monoclinic ZrO2 [P21/c, monoclinic], substitutional Al impurity at the Zr site (Al_Zr), charge 0, spin 1/2, about C1 symmetry, nucleus: Zr with 7 O at 2.05 to 2.32 Å, 2.32 Å from the atom with the most spin; PBEsol on HSE06 geometries (remark: a lower, rearranged state exists; the isotropic part is numerically unsure by about 3 MHz; the isotropic part lacks core polarization); ⁹¹Zr isotropic hyperfine coupling constant: 7.07 MHz